HSE06 gives P on S's site in free-standing monolayer MoSSe (Janus 2H) a ground-state charge for electron chemical potential at midgap of -1 e, an upper limit of the stable charge-state range of 0.00 e and a lower limit of the stable charge-state range of -1 e.